Simulation summary

With PBE0@PBE, we obtain for Ge1 N4 Si2 (Imma) a calculated band gap of 3.86 eV.

Calculations on ordered NiSi0.25Ge0.75 (Pmn21) (-3% uniaxial strain parallel to [001]) with DFT (PBEsol) yield a calculated band gap of 0.00 eV.

With DFT (PBE), we obtain for beta-trigermanium tetranitride (P63 before optimization) a calculated band gap of 2.19 eV.

With PBE+D3, we obtain for C1 Li2 Mg2 O1 (R3m) (under an applied pressure of 4.5 GPa) a calculated band gap of 0.00 eV.

With hybrid DFT (HSE06), we obtain for Bi1 Mg2 Sb1 Yb1 (P3m1) (-2.25% strain along the [0001] axis, no transverse cell relaxation) (remark: 4f levels left out) a calculated band gap of 1.00 eV.

With DFT (PBE), we obtain for Pb2 S2 Se1 Sn1 (Imm2) (+2% uniaxial strain parallel to [100]) a calculated band gap of 0.00 eV.

Calculations on Fe2 Y1 (P63/mmc) (ε_biax = +2.25% in the (0001) plane, all other strains zero) with DFT (PBEsol) yield a calculated band gap of 0.00 eV.

Calculations on In1 O3 Sc1 (R32) (under an applied pressure of 8 GPa) with HSEsol yield a calculated band gap of 4.64 eV.